We ran r2SCAN + transition-state theory with a kT/h prefactor on a Si dangling bond (back-bonded to two Ge and one Si) near the HfO2/SiO2/Si0.75Ge0.25(001) interface with Si0.75Ge0.25 strained to Si (0.6 Å into the Si0.75Ge0.25 from interface 4, the lower (001) face of Si0.75Ge0.25 against SiO2, total charge 0, reaction: Si-F → bare Si + F in a nearby bond) (remark: one path at one site in one model; more than one step, with one saddle converged; not checked against measurements) and found that its log₁₀ of the forward reaction rate constant, s⁻¹, at 125 °C is -17.2, its log₁₀ of the forward reaction rate constant, s⁻¹, at 400 °C is -4.7, its log10 of the reverse rate per second at 125 °C is 4.7 and its log10 of the reverse rate per second at 400 °C is 8.3.